formula  system  functional  average nearest-neighbor distance [Å]  z_max − z_min of the atomic positions [Å]  unit-cell parameter a [Å]  mean bond length between the Al site and its 4 nearest neighbours [Å]
Al2SeS  sheet  GGA-PBE  2.399  4.823  3.677  2.448